Relaxed structures from a DFT study of these cases:
- a 2-atom Sb cluster on bare rutile TiO2(110)
- a single Sb adatom on bare rutile TiO2(110)
- a 3-atom Sb cluster on bare rutile TiO2(110)
- a 4-atom Sb cluster on bare rutile TiO2(110)
- a 5-atom Sb cluster on bare rutile TiO2(110)
- a 6-atom Sb cluster on bare rutile TiO2(110)

They can include metastable forms and reference structures, such as a clean host or a free molecule. Learned potentials proposed many of the starting structures, and made any amorphous part.

A slab (H12O78Sb5Ti36), relaxed in rev-vdW-DF2 with the first 54 atoms held:
131
Lattice="10.9719 0 0 3.3121 10.4601 0 0 0 28.6" pbc="T T F"
H 0.693 0.504 2
H 3.074 2.247 2
H 5.455 3.991 2
H 7.836 5.734 2
H 10.216 7.477 2
H 12.597 9.221 2
H 6.2 1.511 2.433
O 2.484 1.582 2.391
O 4.865 3.325 2.391
H 8.581 3.255 2.433
H 10.962 4.998 2.433
O 7.245 5.068 2.391
H 2.371 6.741 2.433
O 9.626 6.812 2.391
H 4.751 8.485 2.433
O 12.007 8.555 2.391
H 7.132 10.228 2.433
O 3.415 10.298 2.391
O 6.676 0.872 3.001
O 9.057 2.615 3.001
O 11.438 4.358 3.001
O 2.846 6.102 3.001
O 5.227 7.845 3.001
O 7.608 9.588 3.001
Ti 0 0 4.27
Ti 5.486 0 4.27
O 9.032 0.152 4.27
O 4.321 1.591 4.27
Ti 2.381 1.743 4.27
Ti 7.867 1.743 4.27
O 11.413 1.895 4.27
O 6.701 3.335 4.27
Ti 4.761 3.487 4.27
Ti 10.247 3.487 4.27
O 2.821 3.639 4.27
O 9.082 5.078 4.27
Ti 1.656 5.23 4.27
Ti 7.142 5.23 4.27
O 5.202 5.382 4.27
O 11.463 6.822 4.27
Ti 4.037 6.973 4.27
Ti 9.523 6.973 4.27
O 7.583 7.125 4.27
O 2.871 8.565 4.27
Ti 6.417 8.717 4.27
Ti 11.903 8.717 4.27
O 9.964 8.869 4.27
O 5.252 10.308 4.27
O 6.676 0.872 5.538
O 9.057 2.615 5.538
O 11.438 4.358 5.538
O 2.846 6.102 5.538
O 5.227 7.845 5.538
O 7.608 9.588 5.538
O 2.399 1.735 6.324
O 4.781 3.477 6.323
O 7.165 5.216 6.325
O 9.547 6.956 6.326
O 11.926 8.7 6.324
O 3.331 10.449 6.323
Ti 1.207 0.865 7.488
Ti 3.591 2.609 7.489
Ti 5.973 4.352 7.489
Ti 8.355 6.093 7.495
Ti 10.731 7.834 7.494
Ti 13.112 9.577 7.488
O 8.638 0.69 7.573
Ti 6.694 0.862 7.629
O 4.74 1.034 7.579
O 11.022 2.435 7.582
O 7.117 2.771 7.589
O 2.435 4.182 7.583
O 9.499 4.514 7.602
O 4.817 5.927 7.577
O 11.884 6.26 7.601
O 7.193 7.665 7.57
Ti 5.242 7.833 7.642
O 3.294 8.006 7.592
O 9.578 9.411 7.569
O 5.667 9.747 7.579
Ti 9.072 2.605 7.706
Ti 11.454 4.347 7.697
Ti 2.86 6.09 7.71
Ti 7.621 9.579 7.689
O 2.396 1.735 8.888
O 4.773 3.484 8.891
O 7.151 5.22 8.889
O 9.536 6.971 8.892
O 11.922 8.712 8.888
O 3.325 10.456 8.891
O 6.683 0.852 9.571
O 9.067 2.582 9.59
O 11.463 4.334 9.587
O 2.879 6.09 9.595
O 5.258 7.844 9.576
O 7.62 9.581 9.564
Ti 2.405 1.726 10.682
Ti 4.774 3.483 10.685
Ti 7.162 5.215 10.684
Ti 9.533 6.968 10.695
Ti 11.928 8.698 10.683
Ti 3.324 10.451 10.685
Ti 5.566 0.039 10.929
O 9.078 0.101 11.041
O 4.312 1.611 11.018
O 11.46 1.843 11.041
O 6.688 3.356 11.032
Ti 10.28 3.463 11.038
O 2.865 3.584 11.046
O 9.07 5.096 11.005
O 5.246 5.333 11.04
O 11.457 6.847 11.016
O 7.624 7.08 11.01
O 2.869 8.59 11.028
Ti 6.368 8.663 10.954
O 10.008 8.827 11.008
O 5.247 10.332 11.03
Ti 7.904 1.747 11.075
Ti 1.663 5.209 11.065
Ti 4.027 6.939 11.068
O 6.675 0.836 12.132
O 5.266 7.836 12.14
O 9.073 2.618 12.157
O 11.435 4.356 12.155
O 2.854 6.091 12.162
O 7.636 9.565 12.15
Sb 7.898 9.457 14.213
Sb 9.214 5.464 14.271
Sb 10.402 8.098 14.339
Sb 6.757 6.909 14.827
Sb 9.019 7.018 16.655

A slab (H12O78Sb6Ti36), relaxed in r2SCAN+rVV10 with the first 54 atoms held:
132
Lattice="10.9719 0 0 3.3121 10.4601 0 0 0 28.6" pbc="T T F"
H 0.693 0.504 2
H 3.074 2.247 2
H 5.455 3.991 2
H 7.836 5.734 2
H 10.216 7.477 2
H 12.597 9.221 2
H 6.2 1.511 2.433
O 2.484 1.582 2.391
O 4.865 3.325 2.391
H 8.581 3.255 2.433
H 10.962 4.998 2.433
O 7.245 5.068 2.391
H 2.371 6.741 2.433
O 9.626 6.812 2.391
H 4.751 8.485 2.433
O 12.007 8.555 2.391
H 7.132 10.228 2.433
O 3.415 10.298 2.391
O 6.676 0.872 3.001
O 9.057 2.615 3.001
O 11.438 4.358 3.001
O 2.846 6.102 3.001
O 5.227 7.845 3.001
O 7.608 9.588 3.001
Ti 0 0 4.27
Ti 5.486 0 4.27
O 9.032 0.152 4.27
O 4.321 1.591 4.27
Ti 2.381 1.743 4.27
Ti 7.867 1.743 4.27
O 11.413 1.895 4.27
O 6.701 3.335 4.27
Ti 4.761 3.487 4.27
Ti 10.247 3.487 4.27
O 2.821 3.639 4.27
O 9.082 5.078 4.27
Ti 1.656 5.23 4.27
Ti 7.142 5.23 4.27
O 5.202 5.382 4.27
O 11.463 6.822 4.27
Ti 4.037 6.973 4.27
Ti 9.523 6.973 4.27
O 7.583 7.125 4.27
O 2.871 8.565 4.27
Ti 6.417 8.717 4.27
Ti 11.903 8.717 4.27
O 9.964 8.869 4.27
O 5.252 10.308 4.27
O 6.676 0.872 5.538
O 9.057 2.615 5.538
O 11.438 4.358 5.538
O 2.846 6.102 5.538
O 5.227 7.845 5.538
O 7.608 9.588 5.538
O 2.405 1.729 6.303
O 4.769 3.464 6.293
O 7.155 5.211 6.286
O 9.543 6.963 6.281
O 11.933 8.712 6.286
O 3.349 10.458 6.293
Ti 8.335 6.047 7.41
Ti 10.768 7.858 7.408
O 8.637 0.711 7.534
O 11.016 2.463 7.533
O 7.137 2.763 7.548
O 2.41 4.196 7.534
Ti 5.876 4.285 7.527
O 9.512 4.515 7.535
O 4.799 5.935 7.534
O 11.88 6.251 7.535
O 7.187 7.669 7.528
O 3.295 7.986 7.547
O 9.575 9.418 7.528
Ti 13.207 9.649 7.529
Ti 1.255 0.856 7.561
Ti 6.686 0.857 7.61
O 4.753 1.006 7.566
Ti 3.571 2.58 7.563
Ti 9.065 2.599 7.597
Ti 11.472 4.318 7.563
Ti 2.846 6.117 7.598
Ti 5.263 7.814 7.609
O 5.691 9.727 7.564
Ti 7.634 9.562 7.664
O 2.386 1.753 8.835
O 4.781 3.485 8.825
O 7.171 5.233 8.813
O 9.537 6.968 8.821
O 11.906 8.699 8.813
O 3.323 10.452 8.826
O 6.71 0.846 9.517
O 9.097 2.632 9.518
O 11.45 4.353 9.544
O 2.827 6.079 9.518
O 5.254 7.811 9.517
O 7.653 9.539 9.545
Ti 7.168 5.21 10.594
Ti 9.547 6.95 10.592
Ti 11.925 8.69 10.594
Ti 2.422 1.685 10.816
Ti 10.249 3.449 10.799
Ti 1.703 5.223 10.802
O 9.032 0.088 10.894
O 4.345 1.595 10.876
Ti 7.791 1.679 10.882
O 11.43 1.862 10.886
O 6.755 3.368 10.898
Ti 4.77 3.487 10.897
O 2.86 3.622 10.885
O 9.094 5.085 10.935
O 5.274 5.372 10.893
O 11.463 6.821 10.936
Ti 4.137 7.028 10.88
O 2.835 8.534 10.899
O 5.253 10.294 10.876
Ti 14.28 10.455 10.9
O 7.642 7.071 10.966
Ti 6.473 8.701 10.988
O 10.009 8.804 10.965
Ti 8.809 10.409 10.988
O 6.703 0.879 12.055
O 9.107 2.564 12.081
O 11.469 4.328 12.11
O 2.89 6.047 12.081
O 5.223 7.831 12.054
O 7.615 9.591 12.087
Sb 2.455 1.658 13.693
Sb 4.898 3.387 13.779
Sb 3.383 10.31 13.78
Sb 9.35 1.97 14.042
Sb 3.385 5.639 14.042
Sb 11.798 3.88 14.093

A slab (H12O78Sb6Ti36, net moment 2 μB), relaxed in r2SCAN+rVV10 with the first 54 atoms held:
132
Lattice="10.9719 0 0 3.3121 10.4601 0 0 0 28.6" pbc="T T F"
H 0.693 0.504 2
H 3.074 2.247 2
H 5.455 3.991 2
H 7.836 5.734 2
H 10.216 7.477 2
H 12.597 9.221 2
H 6.2 1.511 2.433
O 2.484 1.582 2.391
O 4.865 3.325 2.391
H 8.581 3.255 2.433
H 10.962 4.998 2.433
O 7.245 5.068 2.391
H 2.371 6.741 2.433
O 9.626 6.812 2.391
H 4.751 8.485 2.433
O 12.007 8.555 2.391
H 7.132 10.228 2.433
O 3.415 10.298 2.391
O 6.676 0.872 3.001
O 9.057 2.615 3.001
O 11.438 4.358 3.001
O 2.846 6.102 3.001
O 5.227 7.845 3.001
O 7.608 9.588 3.001
Ti 0 0 4.27
Ti 5.486 0 4.27
O 9.032 0.152 4.27
O 4.321 1.591 4.27
Ti 2.381 1.743 4.27
Ti 7.867 1.743 4.27
O 11.413 1.895 4.27
O 6.701 3.335 4.27
Ti 4.761 3.487 4.27
Ti 10.247 3.487 4.27
O 2.821 3.639 4.27
O 9.082 5.078 4.27
Ti 1.656 5.23 4.27
Ti 7.142 5.23 4.27
O 5.202 5.382 4.27
O 11.463 6.822 4.27
Ti 4.037 6.973 4.27
Ti 9.523 6.973 4.27
O 7.583 7.125 4.27
O 2.871 8.565 4.27
Ti 6.417 8.717 4.27
Ti 11.903 8.717 4.27
O 9.964 8.869 4.27
O 5.252 10.308 4.27
O 6.676 0.872 5.538
O 9.057 2.615 5.538
O 11.438 4.358 5.538
O 2.846 6.102 5.538
O 5.227 7.845 5.538
O 7.608 9.588 5.538
O 2.391 1.738 6.32
O 4.781 3.488 6.317
O 7.138 5.216 6.315
O 9.54 6.973 6.304
O 11.929 8.724 6.32
O 3.327 10.456 6.32
Ti 8.335 6.093 7.437
Ti 1.197 0.868 7.496
Ti 3.598 2.613 7.487
Ti 9.051 2.614 7.542
Ti 5.935 4.342 7.525
O 9.508 4.516 7.539
Ti 2.847 6.095 7.545
O 11.884 6.258 7.541
Ti 5.236 7.852 7.542
Ti 10.74 7.851 7.452
Ti 13.132 9.606 7.513
O 8.632 0.712 7.559
Ti 6.681 0.859 7.591
O 4.745 1.016 7.557
O 11.019 2.463 7.57
O 7.128 2.766 7.559
O 2.412 4.199 7.561
Ti 11.446 4.354 7.55
O 4.794 5.942 7.577
O 7.174 7.678 7.553
O 3.285 7.99 7.556
O 9.564 9.424 7.554
Ti 7.621 9.584 7.607
O 5.677 9.74 7.555
O 2.42 1.732 8.848
O 7.188 5.229 8.841
O 9.537 6.969 8.846
O 4.767 3.469 8.874
O 11.91 8.696 8.862
O 3.327 10.446 8.873
O 6.672 0.859 9.548
O 9.059 2.636 9.526
O 5.205 7.885 9.534
O 11.432 4.418 9.574
O 2.799 6.095 9.575
O 7.625 9.573 9.56
Ti 2.384 1.734 10.632
Ti 7.153 5.218 10.625
Ti 9.521 6.967 10.626
Ti 11.914 8.708 10.646
Ti 10.222 3.46 10.742
Ti 4.075 6.976 10.711
O 11.434 1.902 10.799
Ti 4.747 3.484 10.757
O 5.225 5.4 10.777
Ti 14.279 10.453 10.75
O 9.035 0.107 10.937
Ti 7.783 1.694 10.873
O 6.708 3.378 10.905
Ti 12.608 5.23 10.934
Ti 6.49 8.771 10.913
O 5.255 10.338 10.935
O 4.297 1.621 10.987
O 2.829 3.613 10.959
O 9.083 5.11 10.962
O 11.437 6.835 11.021
O 7.622 7.094 10.958
O 2.85 8.58 10.964
O 9.999 8.83 10.989
Ti 8.807 10.448 11.024
O 6.696 0.903 12.082
O 9.062 2.614 12.068
O 11.472 4.233 12.149
O 2.868 6.108 12.12
O 5.261 7.745 12.087
O 7.596 9.572 12.095
Sb 0.406 0.48 13.801
Sb 5.312 4.118 13.808
Sb 5.864 6.916 13.886
Sb 11.835 3.254 13.987
Sb 9.203 2.186 14.078
Sb 3.23 5.9 14.149

A slab (H12O78Sb6Ti36), relaxed in r2SCAN+rVV10 with the first 54 atoms held:
132
Lattice="10.9719 0 0 3.3121 10.4601 0 0 0 28.6" pbc="T T F"
H 0.693 0.504 2
H 3.074 2.247 2
H 5.455 3.991 2
H 7.836 5.734 2
H 10.216 7.477 2
H 12.597 9.221 2
H 6.2 1.511 2.433
O 2.484 1.582 2.391
O 4.865 3.325 2.391
H 8.581 3.255 2.433
H 10.962 4.998 2.433
O 7.245 5.068 2.391
H 2.371 6.741 2.433
O 9.626 6.812 2.391
H 4.751 8.485 2.433
O 12.007 8.555 2.391
H 7.132 10.228 2.433
O 3.415 10.298 2.391
O 6.676 0.872 3.001
O 9.057 2.615 3.001
O 11.438 4.358 3.001
O 2.846 6.102 3.001
O 5.227 7.845 3.001
O 7.608 9.588 3.001
Ti 0 0 4.27
Ti 5.486 0 4.27
O 9.032 0.152 4.27
O 4.321 1.591 4.27
Ti 2.381 1.743 4.27
Ti 7.867 1.743 4.27
O 11.413 1.895 4.27
O 6.701 3.335 4.27
Ti 4.761 3.487 4.27
Ti 10.247 3.487 4.27
O 2.821 3.639 4.27
O 9.082 5.078 4.27
Ti 1.656 5.23 4.27
Ti 7.142 5.23 4.27
O 5.202 5.382 4.27
O 11.463 6.822 4.27
Ti 4.037 6.973 4.27
Ti 9.523 6.973 4.27
O 7.583 7.125 4.27
O 2.871 8.565 4.27
Ti 6.417 8.717 4.27
Ti 11.903 8.717 4.27
O 9.964 8.869 4.27
O 5.252 10.308 4.27
O 6.676 0.872 5.538
O 9.057 2.615 5.538
O 11.438 4.358 5.538
O 2.846 6.102 5.538
O 5.227 7.845 5.538
O 7.608 9.588 5.538
O 2.406 1.723 6.302
O 4.77 3.465 6.297
O 7.161 5.221 6.295
O 9.544 6.963 6.303
O 11.93 8.703 6.298
O 3.348 10.449 6.302
Ti 5.963 4.284 7.415
Ti 13.178 9.575 7.427
O 8.642 0.694 7.538
O 11.017 2.444 7.542
O 7.119 2.767 7.548
O 2.425 4.191 7.549
O 4.806 5.926 7.546
Ti 8.381 6.037 7.459
O 7.194 7.668 7.549
Ti 10.781 7.795 7.459
O 9.58 9.412 7.539
Ti 6.71 0.822 7.614
Ti 1.291 0.869 7.562
O 4.757 1.019 7.564
Ti 3.567 2.517 7.552
Ti 11.489 4.307 7.635
O 9.503 4.519 7.551
O 11.881 6.254 7.56
O 3.294 7.995 7.566
O 5.682 9.73 7.575
Ti 9.087 2.575 7.673
Ti 2.895 6.067 7.667
Ti 5.266 7.812 7.665
Ti 7.647 9.535 7.668
O 2.399 1.735 8.83
O 4.781 3.496 8.829
O 7.158 5.225 8.83
O 9.537 6.969 8.838
O 11.914 8.702 8.834
O 3.317 10.451 8.843
O 6.715 0.853 9.512
O 9.076 2.607 9.512
O 11.441 4.332 9.522
O 2.86 6.074 9.539
O 5.255 7.81 9.533
O 7.66 9.556 9.534
Ti 4.779 3.465 10.617
Ti 7.158 5.212 10.613
Ti 9.538 6.967 10.628
Ti 11.928 8.699 10.618
Ti 3.336 10.444 10.644
O 9.063 0.099 10.923
O 4.358 1.621 10.894
Ti 7.822 1.679 10.888
O 6.706 3.358 10.934
Ti 10.319 3.525 10.922
O 2.857 8.578 10.942
O 5.233 10.302 10.91
Ti 2.391 1.734 10.98
O 11.427 1.835 10.956
O 2.889 3.612 10.959
O 9.075 5.098 10.956
Ti 1.708 5.251 10.994
O 5.261 5.331 10.971
O 11.45 6.838 10.953
Ti 4.073 6.958 11.002
O 7.636 7.071 10.971
Ti 6.435 8.689 10.976
O 10.009 8.811 10.973
Ti 8.795 10.424 10.994
O 6.719 0.867 12.05
O 9.074 2.59 12.087
O 11.452 4.333 12.058
O 2.866 6.096 12.084
O 5.253 7.836 12.075
O 7.602 9.599 12.075
Sb 2.697 1.672 13.803
Sb 9.12 2.187 14.133
Sb 13.035 9.919 14.234
Sb 4.866 9.697 14.597
Sb 11.61 3.15 15.027
Sb 10.986 0.709 16.535

A slab (H12O78Sb6Ti36, net moment 0.3 μB), relaxed in r2SCAN+rVV10 with the first 54 atoms held:
132
Lattice="10.9719 0 0 3.3121 10.4601 0 0 0 28.6" pbc="T T F"
H 0.693 0.504 2
H 3.074 2.247 2
H 5.455 3.991 2
H 7.836 5.734 2
H 10.216 7.477 2
H 12.597 9.221 2
H 6.2 1.511 2.433
O 2.484 1.582 2.391
O 4.865 3.325 2.391
H 8.581 3.255 2.433
H 10.962 4.998 2.433
O 7.245 5.068 2.391
H 2.371 6.741 2.433
O 9.626 6.812 2.391
H 4.751 8.485 2.433
O 12.007 8.555 2.391
H 7.132 10.228 2.433
O 3.415 10.298 2.391
O 6.676 0.872 3.001
O 9.057 2.615 3.001
O 11.438 4.358 3.001
O 2.846 6.102 3.001
O 5.227 7.845 3.001
O 7.608 9.588 3.001
Ti 0 0 4.27
Ti 5.486 0 4.27
O 9.032 0.152 4.27
O 4.321 1.591 4.27
Ti 2.381 1.743 4.27
Ti 7.867 1.743 4.27
O 11.413 1.895 4.27
O 6.701 3.335 4.27
Ti 4.761 3.487 4.27
Ti 10.247 3.487 4.27
O 2.821 3.639 4.27
O 9.082 5.078 4.27
Ti 1.656 5.23 4.27
Ti 7.142 5.23 4.27
O 5.202 5.382 4.27
O 11.463 6.822 4.27
Ti 4.037 6.973 4.27
Ti 9.523 6.973 4.27
O 7.583 7.125 4.27
O 2.871 8.565 4.27
Ti 6.417 8.717 4.27
Ti 11.903 8.717 4.27
O 9.964 8.869 4.27
O 5.252 10.308 4.27
O 6.676 0.872 5.538
O 9.057 2.615 5.538
O 11.438 4.358 5.538
O 2.846 6.102 5.538
O 5.227 7.845 5.538
O 7.608 9.588 5.538
O 2.392 1.737 6.313
O 4.781 3.487 6.311
O 7.139 5.217 6.309
O 9.54 6.972 6.298
O 11.928 8.723 6.312
O 3.329 10.456 6.313
Ti 8.334 6.09 7.437
Ti 10.739 7.852 7.447
Ti 1.196 0.867 7.496
Ti 3.599 2.611 7.483
Ti 9.053 2.613 7.547
Ti 5.935 4.34 7.524
O 9.506 4.521 7.538
O 11.881 6.262 7.541
O 7.179 7.672 7.547
Ti 5.239 7.851 7.547
O 9.568 9.418 7.547
Ti 13.136 9.607 7.516
O 8.637 0.708 7.556
Ti 6.684 0.859 7.596
O 4.741 1.022 7.555
O 11.023 2.458 7.564
O 7.122 2.772 7.558
O 2.418 4.192 7.556
Ti 11.447 4.354 7.556
O 4.798 5.934 7.57
Ti 2.848 6.096 7.552
O 3.282 7.994 7.554
Ti 7.621 9.583 7.611
O 5.674 9.745 7.554
O 2.419 1.731 8.843
O 7.188 5.228 8.835
O 9.54 6.971 8.84
O 4.768 3.467 8.866
O 11.909 8.696 8.856
O 3.326 10.445 8.864
O 6.675 0.856 9.543
O 9.062 2.634 9.52
O 5.206 7.882 9.529
O 11.433 4.415 9.568
O 2.8 6.096 9.569
O 7.627 9.572 9.555
Ti 2.384 1.732 10.628
Ti 7.155 5.218 10.623
Ti 9.525 6.966 10.621
Ti 11.914 8.706 10.641
Ti 10.227 3.458 10.74
Ti 4.078 6.974 10.714
O 11.432 1.903 10.79
Ti 4.75 3.481 10.75
O 5.224 5.399 10.775
Ti 14.279 10.45 10.755
O 9.035 0.107 10.937
Ti 7.787 1.692 10.874
O 6.712 3.372 10.896
Ti 12.614 5.228 10.933
Ti 6.491 8.77 10.912
O 5.26 10.334 10.924
O 4.3 1.619 10.982
O 2.83 3.612 10.956
O 9.083 5.105 10.952
O 11.441 6.829 11.01
O 7.623 7.092 10.959
O 2.854 8.575 10.955
O 10 8.829 10.988
Ti 8.809 10.446 11.021
O 6.697 0.901 12.08
O 9.063 2.614 12.068
O 11.473 4.23 12.148
O 2.87 6.106 12.12
O 5.264 7.748 12.086
O 7.599 9.571 12.092
Sb 0.41 0.468 13.784
Sb 5.336 4.128 13.809
Sb 5.872 6.921 13.888
Sb 11.849 3.246 13.975
Sb 9.213 2.177 14.074
Sb 3.243 5.896 14.151

A slab (H12O78Sb6Ti36), relaxed in r2SCAN+rVV10 with the first 54 atoms held:
132
Lattice="10.9719 0 0 3.3121 10.4601 0 0 0 28.6" pbc="T T F"
H 0.693 0.504 2
H 3.074 2.247 2
H 5.455 3.991 2
H 7.836 5.734 2
H 10.216 7.477 2
H 12.597 9.221 2
H 6.2 1.511 2.433
O 2.484 1.582 2.391
O 4.865 3.325 2.391
H 8.581 3.255 2.433
H 10.962 4.998 2.433
O 7.245 5.068 2.391
H 2.371 6.741 2.433
O 9.626 6.812 2.391
H 4.751 8.485 2.433
O 12.007 8.555 2.391
H 7.132 10.228 2.433
O 3.415 10.298 2.391
O 6.676 0.872 3.001
O 9.057 2.615 3.001
O 11.438 4.358 3.001
O 2.846 6.102 3.001
O 5.227 7.845 3.001
O 7.608 9.588 3.001
Ti 0 0 4.27
Ti 5.486 0 4.27
O 9.032 0.152 4.27
O 4.321 1.591 4.27
Ti 2.381 1.743 4.27
Ti 7.867 1.743 4.27
O 11.413 1.895 4.27
O 6.701 3.335 4.27
Ti 4.761 3.487 4.27
Ti 10.247 3.487 4.27
O 2.821 3.639 4.27
O 9.082 5.078 4.27
Ti 1.656 5.23 4.27
Ti 7.142 5.23 4.27
O 5.202 5.382 4.27
O 11.463 6.822 4.27
Ti 4.037 6.973 4.27
Ti 9.523 6.973 4.27
O 7.583 7.125 4.27
O 2.871 8.565 4.27
Ti 6.417 8.717 4.27
Ti 11.903 8.717 4.27
O 9.964 8.869 4.27
O 5.252 10.308 4.27
O 6.676 0.872 5.538
O 9.057 2.615 5.538
O 11.438 4.358 5.538
O 2.846 6.102 5.538
O 5.227 7.845 5.538
O 7.608 9.588 5.538
O 0.035 0.001 6.295
O 2.398 1.737 6.305
O 4.767 3.466 6.295
O 7.153 5.21 6.289
O 9.546 6.959 6.282
O 11.935 8.712 6.289
Ti 8.321 6.071 7.414
Ti 10.764 7.859 7.414
O 8.631 0.705 7.537
O 4.749 1.004 7.549
Ti 5.884 4.287 7.528
O 9.501 4.511 7.544
O 4.806 5.94 7.537
O 11.888 6.26 7.544
O 7.196 7.677 7.52
O 9.565 9.412 7.52
Ti 13.2 9.644 7.528
O 5.694 9.73 7.549
Ti 1.228 0.887 7.559
Ti 6.7 0.859 7.6
O 11.011 2.46 7.558
Ti 3.562 2.597 7.56
Ti 9.072 2.615 7.61
O 7.125 2.756 7.55
O 2.416 4.2 7.558
Ti 2.853 6.096 7.609
Ti 5.244 7.828 7.601
O 3.306 7.994 7.55
Ti 7.619 9.586 7.564
Ti 11.449 4.354 7.672
O 2.407 1.722 8.839
O 4.782 3.482 8.831
O 7.168 5.238 8.816
O 9.535 6.971 8.821
O 11.902 8.704 8.816
O 3.325 10.448 8.831
O 6.682 0.822 9.518
O 9.061 2.613 9.516
O 11.432 4.379 9.543
O 2.858 6.106 9.517
O 5.284 7.834 9.518
O 7.639 9.557 9.544
Ti 7.159 5.236 10.599
Ti 9.524 6.984 10.596
Ti 11.905 8.711 10.599
Ti 5.505 0.027 10.806
Ti 2.363 1.778 10.808
Ti 6.397 8.716 10.807
O 9.018 0.095 10.905
O 4.341 1.599 10.88
Ti 7.968 1.789 10.878
O 11.423 1.868 10.883
O 6.74 3.376 10.889
Ti 4.795 3.477 10.887
O 2.857 3.628 10.884
O 5.272 5.387 10.903
Ti 3.975 6.898 10.877
O 7.619 7.101 10.944
O 2.833 8.549 10.889
O 9.988 8.835 10.944
O 5.251 10.3 10.881
Ti 3.321 10.434 10.887
Ti 10.268 3.514 10.993
O 9.073 5.119 10.961
Ti 12.608 5.226 10.993
O 11.438 6.851 10.962
O 6.662 0.899 12.081
O 9.062 2.587 12.055
O 11.464 4.334 12.089
O 2.884 6.097 12.054
O 5.218 7.874 12.081
O 7.61 9.599 12.113
Sb 2.349 1.802 13.696
Sb 10.887 0.066 13.782
Sb 4.738 3.604 13.781
Sb 6.427 1.484 14.049
Sb 4.728 8.268 14.048
Sb 7.284 10.042 14.106

A slab (H12O78Sb6Ti36, net moment 0.5 μB), relaxed in r2SCAN+rVV10 with the first 54 atoms held:
132
Lattice="10.9719 0 0 3.3121 10.4601 0 0 0 28.6" pbc="T T F"
H 0.693 0.504 2
H 3.074 2.247 2
H 5.455 3.991 2
H 7.836 5.734 2
H 10.216 7.477 2
H 12.597 9.221 2
H 6.2 1.511 2.433
O 2.484 1.582 2.391
O 4.865 3.325 2.391
H 8.581 3.255 2.433
H 10.962 4.998 2.433
O 7.245 5.068 2.391
H 2.371 6.741 2.433
O 9.626 6.812 2.391
H 4.751 8.485 2.433
O 12.007 8.555 2.391
H 7.132 10.228 2.433
O 3.415 10.298 2.391
O 6.676 0.872 3.001
O 9.057 2.615 3.001
O 11.438 4.358 3.001
O 2.846 6.102 3.001
O 5.227 7.845 3.001
O 7.608 9.588 3.001
Ti 0 0 4.27
Ti 5.486 0 4.27
O 9.032 0.152 4.27
O 4.321 1.591 4.27
Ti 2.381 1.743 4.27
Ti 7.867 1.743 4.27
O 11.413 1.895 4.27
O 6.701 3.335 4.27
Ti 4.761 3.487 4.27
Ti 10.247 3.487 4.27
O 2.821 3.639 4.27
O 9.082 5.078 4.27
Ti 1.656 5.23 4.27
Ti 7.142 5.23 4.27
O 5.202 5.382 4.27
O 11.463 6.822 4.27
Ti 4.037 6.973 4.27
Ti 9.523 6.973 4.27
O 7.583 7.125 4.27
O 2.871 8.565 4.27
Ti 6.417 8.717 4.27
Ti 11.903 8.717 4.27
O 9.964 8.869 4.27
O 5.252 10.308 4.27
O 6.676 0.872 5.538
O 9.057 2.615 5.538
O 11.438 4.358 5.538
O 2.846 6.102 5.538
O 5.227 7.845 5.538
O 7.608 9.588 5.538
O 2.4 1.734 6.31
O 4.781 3.477 6.311
O 7.159 5.218 6.311
O 9.539 6.961 6.309
O 11.924 8.707 6.307
O 3.331 10.45 6.308
Ti 1.208 0.863 7.467
O 11.017 2.437 7.548
Ti 3.591 2.609 7.467
Ti 5.971 4.351 7.477
Ti 8.348 6.092 7.472
Ti 10.729 7.837 7.463
Ti 13.111 9.581 7.47
O 8.639 0.699 7.552
Ti 6.69 0.864 7.597
O 4.743 1.032 7.561
Ti 9.07 2.605 7.584
O 7.121 2.77 7.565
O 2.434 4.187 7.551
Ti 11.453 4.348 7.632
O 9.499 4.514 7.566
O 4.808 5.929 7.554
Ti 2.86 6.094 7.597
O 11.884 6.26 7.565
O 7.187 7.669 7.555
Ti 5.239 7.835 7.584
O 3.292 8.002 7.564
O 9.573 9.416 7.554
Ti 7.621 9.582 7.632
O 5.667 9.744 7.559
O 9.538 6.97 8.845
O 11.922 8.716 8.847
O 2.394 1.739 8.852
O 4.774 3.481 8.86
O 7.147 5.219 8.857
O 3.326 10.455 8.856
O 9.077 2.6 9.548
O 11.466 4.327 9.543
O 5.242 7.837 9.548
O 7.61 9.593 9.543
O 6.687 0.859 9.556
O 2.86 6.084 9.556
Ti 2.398 1.737 10.639
Ti 4.781 3.481 10.649
Ti 9.538 6.965 10.634
Ti 11.925 8.712 10.634
Ti 3.324 10.449 10.644
Ti 7.157 5.221 10.651
Ti 10.21 3.425 10.849
Ti 6.367 8.673 10.849
Ti 5.556 0.037 10.886
O 9.078 5.099 10.934
Ti 1.732 5.259 10.886
O 11.46 6.848 10.946
O 7.622 7.088 10.938
O 9.076 0.114 10.988
O 4.306 1.606 10.986
Ti 7.877 1.727 11.027
O 11.457 1.861 10.986
O 6.689 3.352 10.996
O 2.851 3.593 10.991
O 5.235 5.337 11
Ti 4.044 6.961 11.027
O 2.869 8.591 10.984
O 10.008 8.831 10.951
O 5.253 10.334 10.981
O 6.675 0.836 12.089
O 9.086 2.632 12.08
O 11.399 4.409 12.121
O 2.831 6.086 12.089
O 5.271 7.842 12.08
O 7.663 9.511 12.121
Sb 10.954 4.958 14.017
Sb 8.052 8.919 14.017
Sb 8.267 4.272 14.418
Sb 6.588 6.564 14.417
Sb 10.611 7.751 14.389
Sb 8.799 6.423 16.306
